Crystal & Case & Theory & Remark & Result \\
\hline
the aqueous cleavage of the Si-O bond of SiF3-OSi(CH3)3 (a cluster model of a silylated oxide or low-k film) by HF with H3O⁺ & 3 further explicit waters, etchant at 1 mol/L, its parts already together, associative path & ωB97M-V/SMD//B3LYP-D4 & this method missed its lab check & Gibbs free energy change for forming the third intermediate (adduct) from the isolated reactants at 25 °C 13.2 kJ/mol; ΔG‡ of TS4 (Si–O bond scission) measured from the separated reactants at 25 °C 41.5 kJ/mol; free energy of the product complex with respect to the isolated reactants at 25 °C 28.4 kJ/mol \\
Al–O bond cleavage by H$_3$PO$_4$ in the aluminum silicate cluster model Al(OH)$_2$(H$_2$O)-OSi(OH)$_3$ in aqueous solution & 3 extra explicit H2O, [etchant] = 1 M, incoming ligand coordinates to the metal first & PBE0-D3(BJ)/SMD//B3LYP-D4 & this method missed its lab check; includes the metal's uptake of water; the metal may hold too few waters; forms with a further bridge, which can be much lower, were left out & Gibbs free energy at 25 °C of the 3rd intermediate (bond uncleaved, newly coordinated non-aqua ligand on the metal) minus that of the isolated reactants -20.8 kJ/mol; ΔG‡ of TS4 (Al–O bond scission) measured from the separated reactants at 25 °C -13.5 kJ/mol; free energy of the product complex with respect to the isolated reactants at 25 °C -36.9 kJ/mol \\
Si-N cleavage reaction in silicon nitride wet etching by aqueous H$_2$F$_3$⁻ (model cluster SiF$_3$-N(SiH$_3$)$_2$) & extra explicit waters: 3, etchant: 1 M, mechanism: associative & PBE0-D3(BJ)/SMD//B3LYP-D4 & this method missed its lab check & Gibbs free energy change for forming the third intermediate (adduct) from the isolated reactants at 25 °C -49.5 kJ/mol; free energy of the product complex with respect to the isolated reactants at 25 °C -57.1 kJ/mol \\
the aqueous cleavage of the Si-N bond of SiF3-NHSiH3 (a cluster model of silicon nitride) by H2PO4⁻ & 3 further explicit waters, etchant at 1 mol/L, associative path & PBE0-D3(BJ)/SMD//B3LYP-D4 & this method missed its lab check & Gibbs free energy change for forming the third intermediate (adduct) from the isolated reactants at 25 °C -41.9 kJ/mol; ΔG‡ of TS4 (Si–N bond scission) measured from the separated reactants at 25 °C -4.1 kJ/mol; free energy of the product complex with respect to the isolated reactants at 25 °C -49.2 kJ/mol \\
Si–N bond cleavage in the silicon nitride cluster model SiF$_3$-NHSiH$_3$ by HF with acetic acid in aqueous solution & 3 extra explicit H2O, [preassociated etchant] = 1 M, associative mechanism & ωB97M-V/C-PCM//B3LYP-D4 & this method missed its lab check & Gibbs free energy change for forming the third intermediate (adduct) from the isolated reactants at 25 °C -46.6 kJ/mol; Gibbs energy ΔG of the fourth TS (silicon–nitrogen bond cleavage and hydrogen transfer) relative to the separate reactants at 25 °C 0.1 kJ/mol; free energy of the product complex with respect to the isolated reactants at 25 °C -59.3 kJ/mol \\
splitting of the Si–O linkage of Si(NH$_2$)$_2$(OH)-OSiH$_3$ (a molecular model of silicon oxynitride) by a molecule of HF in aqueous media & extra explicit waters: 3, etchant: 1 M, mechanism: associative & r2SCAN-D4/SMD//B3LYP-D4 & this method missed its lab check & Gibbs free energy change for forming the third intermediate (adduct) from the isolated reactants at 25 °C -57.9 kJ/mol; ΔG(TS4) vs. separated reactants (Si-F formation, 25 °C) -22.0 kJ/mol; Gibbs free energy of the fourth intermediate (adduct) relative to the separated reactants at 25 °C -74.6 kJ/mol; G$_{rel}$ of the 5th TS (Si-O bond scission, T = 25 °C, referenced to separated reactants) -10.5 kJ/mol; free energy of the product complex with respect to the isolated reactants at 25 °C -53.3 kJ/mol \\
aqueous Ge(OH)$_2$F-SiH$_3$ + HF$_2$⁻ reaction (Ge–Si cleavage, SiGe cluster model) & extra explicit waters: 3, etchant: 1 M, mechanism: associative & r2SCAN-D4/SMD//B3LYP-D4 & this method missed its lab check & G(Int3) − G(separated reactants) at 25 °C (Int3: bond cleaved, new group on the centre) 123.0 kJ/mol; Gibbs free energy of the fourth transition state (2 H transfers) relative to the separated reactants at 25 °C 121.1 kJ/mol; free energy of the product complex with respect to the isolated reactants at 25 °C -30.4 kJ/mol \\
aqueous reaction Si(NH$_2$)$_3$-NHSi(NH$_2$)$_3$ + HF + H$_3$O⁺ (Si–N cleavage, silicon nitride cluster model) & 3 extra explicit H2O, [preassociated etchant] = 1 M, associative mechanism & ωB97M-V/SMD//B3LYP-D4 & this method missed its lab check & Gibbs free energy change for forming the third intermediate (adduct) from the isolated reactants at 25 °C -101.5 kJ/mol; ΔG(isolated reactants → H-transfer TS4) at 25 °C -95.5 kJ/mol; Gibbs free energy of the fourth intermediate (adduct) relative to the separated reactants at 25 °C -127.2 kJ/mol; free energy ΔG at 25 °C of transition state 5 (transfer of hydrogen) relative to the free reactants -121.0 kJ/mol; Gibbs free energy at 25 °C of adduct intermediate Int5 referenced to the infinitely separated reactants -164.6 kJ/mol; Gibbs free energy of intermediate 6 (adduct) relative to the separated reactants at 25 °C -123.5 kJ/mol \\
aqueous cleavage of the Ge-N bond of Ge(OH)3-NHGeH3 (a cluster model of germanium oxynitride) by OH⁻ & extra explicit waters: 3, etchant: 1 M, mechanism: associative & ωB97M-V/C-PCM//B3LYP-D4 & this method missed its lab check & Gibbs free energy change for forming the third intermediate (adduct) from the isolated reactants at 25 °C 9.1 kJ/mol; ΔG‡ of TS4 (Ge–N bond scission) measured from the separated reactants at 25 °C 19.7 kJ/mol; free energy of the product complex with respect to the isolated reactants at 25 °C -7.9 kJ/mol \\
Ge–O bond cleavage in Ge(OH)$_3$-OSiH$_3$ (a cluster model of SiGe oxide) by NH$_3$ in aqueous solution & extra explicit waters: 3, etchant: 1 M, mechanism: associative & ωB97M-V/SMD//B3LYP-D4 & this method missed its lab check & Gibbs free energy change for forming the third intermediate (adduct) from the isolated reactants at 25 °C 48.7 kJ/mol; free energy of the product complex with respect to the isolated reactants at 25 °C 18.7 kJ/mol \\
Si-N bond breaking by aqueous NH$_4$⁺/HF$_2$⁻ etchant in the Si nitride model cluster Si(NH$_2$)$_2$F-NHSiH$_3$ & 3 extra explicit H2O, [preassociated etchant] = 1 M, associative mechanism & ωB97M-V/SMD//B3LYP-D4 & this method missed its lab check & Gibbs free energy change for forming the third intermediate (adduct) from the isolated reactants at 25 °C -75.0 kJ/mol; ΔG(isolated reactants → H-transfer TS4) at 25 °C -22.2 kJ/mol; Gibbs free energy of the fourth intermediate (adduct) relative to the separated reactants at 25 °C -26.7 kJ/mol; free energy ΔG at 25 °C of transition state 5 (transfer of hydrogen) relative to the free reactants -20.9 kJ/mol; Gibbs free energy at 25 °C of adduct intermediate Int5 referenced to the infinitely separated reactants -41.3 kJ/mol; free-energy change at 25 °C on going from the separated reactants to the sixth transition state (cleavage of the Si-N bond) -16.9 kJ/mol \\
Si–O scission by OH⁻(aq) in the SiF$_3$-OGe(OH)$_3$ cluster representing the oxide of SiGe & extra explicit waters: 3, etchant: 1 M, mechanism: associative & r2SCAN-D4/SMD//B3LYP-D4 & this method missed its lab check & Gibbs free energy change for forming the third intermediate (adduct) from the isolated reactants at 25 °C -42.3 kJ/mol; free energy of the product complex with respect to the isolated reactants at 25 °C -80.0 kJ/mol \\
bond-cleaving attack of HF, accompanied by HCl, on the Si–N bond of the Si3N4 cluster model Si(NH$_2$)$_3$-NHSiH$_3$ in water & 3 extra explicit H2O, [preassociated etchant] = 1 M, associative mechanism & ωB97M-V/C-PCM//B3LYP-D4 & this method missed its lab check & Gibbs free energy change for forming the third intermediate (adduct) from the isolated reactants at 25 °C -160.0 kJ/mol; ΔG(isolated reactants → H-transfer TS4) at 25 °C -119.6 kJ/mol; Gibbs free energy of the fourth intermediate (adduct) relative to the separated reactants at 25 °C -111.8 kJ/mol; free energy ΔG at 25 °C of transition state 5 (transfer of hydrogen) relative to the free reactants -111.5 kJ/mol; Gibbs free energy at 25 °C of adduct intermediate Int5 referenced to the infinitely separated reactants -127.9 kJ/mol; free-energy change at 25 °C on going from the separated reactants to the sixth transition state (cleavage of the Si-N bond) -103.5 kJ/mol \\
the aqueous cleavage of the Zr-O bond of ZrF3-OZr(OH)3 (a cluster model of ZrO2) by HF2⁻ & 3 further explicit waters, etchant at 1 mol/L, a path on which the metal first binds the new group & ωB97M-V/C-PCM//B3LYP-D4 & this method missed its lab check; includes the metal's uptake of water; the metal may hold too few waters; forms with a further bridge, which can be much lower, were left out & Gibbs free energy at 25 °C of the 3rd intermediate (bond uncleaved, newly coordinated non-aqua ligand on the metal) minus that of the isolated reactants -234.6 kJ/mol; ΔG‡ of TS4 (Zr–O bond scission) measured from the separated reactants at 25 °C -188.3 kJ/mol; free energy of the product complex with respect to the isolated reactants at 25 °C -222.7 kJ/mol \\
acid hydrolysis of the Si–N bond in the silicon nitride cluster model Si(NH$_2$)$_2$F-NHSiH$_3$ by H$_3$O⁺ in aqueous solution & extra explicit waters: 2, etchant: 1 M, mechanism: associative & LC-ωPBE-D3(BJ)/SMD//B3LYP-D4 & this method missed its lab check & Gibbs free energy change for forming the third intermediate (adduct) from the isolated reactants at 25 °C -63.4 kJ/mol; Gibbs free energy of the fourth transition state (2 H transfers) relative to the separated reactants at 25 °C -44.5 kJ/mol; Gibbs free energy of the fourth intermediate (adduct) relative to the separated reactants at 25 °C -111.8 kJ/mol; G$_{rel}$ of the 5th TS (Si-N bond scission, T = 25 °C, referenced to separated reactants) -88.6 kJ/mol; free energy of the product complex with respect to the isolated reactants at 25 °C -120.5 kJ/mol \\
Ti–O bond cleavage in Ti(OH)$_3$-OTi(OH)$_3$ (TiO$_2$ cluster model) by HO$_2$⁻ in aqueous solution with the anion's O–O bond left intact & 3 extra explicit H2O, [etchant] = 1 M, incoming ligand coordinates to the metal first & ωB97M-V/SMD//B3LYP-D4 & this method missed its lab check; includes the metal's uptake of water; the metal may hold too few waters; forms with a further bridge, which can be much lower, were left out & Gibbs free energy at 25 °C of the 3rd intermediate (bond uncleaved, newly coordinated non-aqua ligand on the metal) minus that of the isolated reactants -70.6 kJ/mol; ΔG(isolated reactants → H-transfer TS4) at 25 °C -31.4 kJ/mol; Gibbs energy of the fourth intermediate relative to the separated reactants (with the bond whole and a new group other than water on the metal, 25 °C) -55.0 kJ/mol; G$_{rel}$ of the 5th TS (Ti-O bond scission, T = 25 °C, referenced to separated reactants) -24.4 kJ/mol; free energy of the product complex with respect to the isolated reactants at 25 °C -43.8 kJ/mol \\
Hf–O bond cleavage in Hf(OH)$_3$-OHf(OH)$_3$ (HfO$_2$ cluster model) by two HF molecules in aqueous solution & microsolvated by 3 additional H2O, c(preassociated etchant) = 1 mol/L, entering ligand first adds to the metal center & ωB97M-V/C-PCM//B3LYP-D4 & this method missed its lab check; includes the metal's uptake of water; the metal may hold too few waters; forms with a further bridge, which can be much lower, were left out & Gibbs free energy at 25 °C of the 3rd intermediate (bond uncleaved, newly coordinated non-aqua ligand on the metal) minus that of the isolated reactants -197.4 kJ/mol; ΔG‡ of TS4 (Hf–O bond scission) measured from the separated reactants at 25 °C -185.1 kJ/mol; free energy of the product complex with respect to the isolated reactants at 25 °C -243.5 kJ/mol \\
Si–Si bond rupture on H₂O attack in aqueous medium (silicon represented by the cluster Si(OH)$_3$–SiH$_3$) & neat H₂O, associative path, 2 added explicit H₂O & ωB97M-V/SMD//B3LYP-D4 & this method missed its lab check; a structure keeps a stray imaginary mode & G(Int3) − G(separated reactants) at 25 °C (Int3: bond cleaved, new group on the centre) 86.8 kJ/mol \\
H$_3$PO$_4$-assisted Si(NHSiH$_3$)F$_2$-NHSiH$_3$ + H2O reaction (aqueous Si–N cleavage, silicon nitride cluster model) & extra explicit waters: 3, etchant: 1 M, mechanism: associative & ωB97M-V/SMD//B3LYP-D4 & this method missed its lab check & Gibbs free energy change for forming the third intermediate (adduct) from the isolated reactants at 25 °C 11.6 kJ/mol; ΔG(TS4) vs. separated reactants (Si-O formation, 25 °C) 29.0 kJ/mol; Gibbs free energy of the fourth intermediate (adduct) relative to the separated reactants at 25 °C -21.5 kJ/mol; Gibbs free energy at 25 °C of adduct intermediate Int5 referenced to the infinitely separated reactants -34.7 kJ/mol; Gibbs energy of the sixth transition state relative to the separated reactants (Si-O breaks and 3 H transfers, 25 °C) 29.4 kJ/mol; Gibbs free energy of intermediate 6 (adduct) relative to the separated reactants at 25 °C 8.6 kJ/mol \\
bond-cleaving attack of HF, accompanied by H$_3$PO$_4$, on the Si–N bond of the Si3N4 cluster model Si(NHSiH$_3$)$_2$F-NHSiH$_3$ in water & 3 extra explicit H2O, [preassociated etchant] = 1 M, associative mechanism & ωB97M-V/SMD//B3LYP-D4 & this method missed its lab check & Gibbs free energy change for forming the third intermediate (adduct) from the isolated reactants at 25 °C -22.0 kJ/mol; Gibbs free energy of the fourth transition state (2 H transfers) relative to the separated reactants at 25 °C -13.3 kJ/mol; Gibbs free energy of the fourth intermediate (adduct) relative to the separated reactants at 25 °C -50.6 kJ/mol; G$_{rel}$ of the 5th TS (Si-N bond scission, T = 25 °C, referenced to separated reactants) -15.3 kJ/mol; free energy of the product complex with respect to the isolated reactants at 25 °C -48.2 kJ/mol \\
the aqueous cleavage of the Si-N bond of Si(NH2)2(OH)-NHSiH3 (a cluster model of silicon nitride) by H3PO4 with H3O⁺ & 3 further explicit waters, etchant at 1 mol/L, its parts already together, associative path & LC-ωPBE-D3(BJ)/SMD//B3LYP-D4 & this method missed its lab check & Gibbs free energy change for forming the third intermediate (adduct) from the isolated reactants at 25 °C -84.4 kJ/mol; free energy of the product complex with respect to the isolated reactants at 25 °C -145.8 kJ/mol \\
aqueous TaO(OH)$_2$-OTaO(OH)$_2$ + HF$_2$⁻ reaction (Ta–O cleavage, Ta$_2$O$_5$ cluster model) & 3 extra explicit H2O, [etchant] = 1 M, incoming ligand coordinates to the metal first & ωB97M-V/SMD//B3LYP-D4 & this method missed its lab check; includes the metal's uptake of water; the metal may hold too few waters; forms with a further bridge, which can be much lower, were left out & Gibbs free energy at 25 °C of the 3rd intermediate (bond uncleaved, newly coordinated non-aqua ligand on the metal) minus that of the isolated reactants -136.5 kJ/mol; free energy of the product complex with respect to the isolated reactants at 25 °C -104.0 kJ/mol \\
aqueous Sn(OH)$_3$-OSn(OH)$_3$ + HF$_2$⁻ reaction (Sn–O cleavage, SnO$_2$ cluster model) & 1 further explicit water, etchant at 1 mol/L, a path on which the metal first binds the new group & ωB97M-V/C-PCM//B3LYP-D4 & this method missed its lab check; includes the metal's uptake of water; the metal may hold too few waters; with so few waters the separated reactants lie too high, so the etchant seems too reactive; forms with a further bridge, which can be much lower, were left out & Gibbs free energy at 25 °C of the 3rd intermediate (bond uncleaved, newly coordinated non-aqua ligand on the metal) minus that of the isolated reactants -141.4 kJ/mol; ΔG‡ of TS4 (Sn–O bond scission) measured from the separated reactants at 25 °C -88.4 kJ/mol; free energy of the product complex with respect to the isolated reactants at 25 °C -89.5 kJ/mol \\
aqueous YCl$_2$(H$_2$O)-OY(OH)$_2$(H$_2$O) + HF$_2$⁻ reaction (Y–O cleavage, Y$_2$O$_3$ cluster model) & 3 extra explicit H2O, [etchant] = 1 M, incoming ligand coordinates to the metal first & PBE0-D3(BJ)/SMD//B3LYP-D4 & this method missed its lab check; includes the metal's uptake of water; the metal may hold too few waters; forms with a further bridge, which can be much lower, were left out & Gibbs free energy at 25 °C of the 3rd intermediate (bond uncleaved, newly coordinated non-aqua ligand on the metal) minus that of the isolated reactants -110.3 kJ/mol; ΔG‡ of TS4 (Y–O bond scission) measured from the separated reactants at 25 °C -97.9 kJ/mol; free energy of the product complex with respect to the isolated reactants at 25 °C -102.9 kJ/mol \\
hydrolysis of Si(OH)F$_2$–OSiH$_3$ (a cluster mimicking SiO$_2$) at the Si–O bond promoted by HF(aq) & extra explicit waters: 3, etchant: 1 M, mechanism: associative & ωB97M-V/SMD//B3LYP-D4 & this method missed its lab check & Gibbs free energy change for forming the third intermediate (adduct) from the isolated reactants at 25 °C 48.5 kJ/mol; ΔG‡ of TS4 (Si–O bond scission) measured from the separated reactants at 25 °C 51.8 kJ/mol; free energy of the product complex with respect to the isolated reactants at 25 °C 34.5 kJ/mol \\
neutral aqueous hydrolysis of Si(NH$_2$)$_3$–N(CH$_3$)SiH$_3$ (a cluster mimicking SiCN) at the Si–N bond & neat H₂O, associative path, 3 added explicit H₂O & LC-ωPBE-D3(BJ)/SMD//B3LYP-D4 & this method missed its lab check & Gibbs free energy change for forming the third intermediate (adduct) from the isolated reactants at 25 °C 51.4 kJ/mol; ΔG‡ of TS4 (Si–N bond scission) measured from the separated reactants at 25 °C 67.1 kJ/mol; free energy of the product complex with respect to the isolated reactants at 25 °C -50.2 kJ/mol \\
hydrolysis of Si(OH)$_2$F–OSi(OH)$_3$ (a cluster mimicking SiO$_2$) at the Si–O bond promoted by H$_2$SO$_4$(aq) & 3 extra explicit H2O, [preassociated etchant] = 1 M, associative mechanism & ωB97M-V/C-PCM//B3LYP-D4 & this method missed its lab check & Gibbs free energy change for forming the third intermediate (adduct) from the isolated reactants at 25 °C 51.2 kJ/mol; ΔG‡ of TS4 (Si–O bond scission) measured from the separated reactants at 25 °C 52.8 kJ/mol; free energy of the product complex with respect to the isolated reactants at 25 °C 22.8 kJ/mol \\
the aqueous cleavage of the Si-N bond of Si(NH2)3-NH2 (a cluster model of silicon nitride) by water (helped by H2PO4⁻) & 3 further explicit waters, etchant at 1 mol/L, associative path & PBE0-D3(BJ)/SMD//B3LYP-D4 & this method missed its lab check & Gibbs free energy change for forming the third intermediate (adduct) from the isolated reactants at 25 °C 7.8 kJ/mol; Gibbs free energy of the fourth intermediate (adduct) relative to the separated reactants at 25 °C 8.7 kJ/mol; Gibbs free energy at 25 °C of adduct intermediate Int5 referenced to the infinitely separated reactants -10.3 kJ/mol; Gibbs free energy of intermediate 6 (adduct) relative to the separated reactants at 25 °C -58.7 kJ/mol; Gibbs energy of the sixth transition state relative to the separated reactants (Si-O breaks and H transfer, 25 °C) 2.6 kJ/mol; G(Int7, adduct) − G(separated reactants) at 25 °C -58.0 kJ/mol \\
the aqueous cleavage of the Si-N bond of Si(NH2)3-NHSi(OH)3 (a cluster model of silicon nitride) by HF & 3 further explicit waters, etchant at 1 mol/L, associative path & ωB97M-V/C-PCM//B3LYP-D4 & this method missed its lab check & Gibbs free energy change for forming the third intermediate (adduct) from the isolated reactants at 25 °C -15.8 kJ/mol; ΔG‡ of TS4 (Si–N bond scission) measured from the separated reactants at 25 °C -13.3 kJ/mol; free energy of the product complex with respect to the isolated reactants at 25 °C -88.1 kJ/mol \\
the aqueous cleavage of the Si-O bond of SiF3-OB(OH)3⁻ (a cluster model of borosilicate glass) by HF & 3 further explicit waters, etchant at 1 mol/L, associative path & LC-ωPBE-D3(BJ)/SMD//B3LYP-D4 & this method missed its lab check & Gibbs free energy change for forming the third intermediate (adduct) from the isolated reactants at 25 °C -20.0 kJ/mol; Gibbs free energy of the fourth intermediate (adduct) relative to the separated reactants at 25 °C -16.7 kJ/mol; G$_{rel}$ of the 5th TS (Si-O bond scission, T = 25 °C, referenced to separated reactants) 5.6 kJ/mol; free energy of the product complex with respect to the isolated reactants at 25 °C -14.2 kJ/mol \\
the aqueous cleavage of the Si-O bond of Si(OH)3-OSiH3 (a cluster model of SiO2) by H2F3⁻ & 3 further explicit waters, etchant at 1 mol/L, associative path & LC-ωPBE-D3(BJ)/SMD//B3LYP-D4 & this method missed its lab check & Gibbs free energy change for forming the third intermediate (adduct) from the isolated reactants at 25 °C 44.9 kJ/mol; free energy of the product complex with respect to the isolated reactants at 25 °C 17.0 kJ/mol \\
bond-breaking attack by aqueous H$_2$O$_2$, whose O–O bond stays intact, on the Al–O bond of the Al-silicate model cluster Al(OH)$_2$(H$_2$O)–OSi(OH)$_3$ & 3 extra explicit H2O, [etchant] = 1 M, incoming ligand coordinates to the metal first & DLPNO-CCSD(T)/CBS//B3LYP-D4 plus ωB97M-V/SMD solvation & this method missed its lab check; includes the metal's uptake of water; the metal may hold too few waters; forms with a further bridge, which can be much lower, were left out & Gibbs free energy at 25 °C of the 3rd intermediate (bond uncleaved, newly coordinated non-aqua ligand on the metal) minus that of the isolated reactants 39.7 kJ/mol; ΔG‡ of TS4 (Al–O bond scission) measured from the separated reactants at 25 °C 60.6 kJ/mol; free energy of the product complex with respect to the isolated reactants at 25 °C 29.3 kJ/mol \\